{"compound": "orthorhombic Ca₂Pd₂Sn", "space_group": "No. 71", "method": "MACE-MPA-0 (machine-learned potential)", "K0 [GPa]": 56}
{"compound": "MoCoAl5", "space_group": "P4/mmm", "method": "PET-OMat-S (machine-learned potential)", "K0 [GPa]": 134}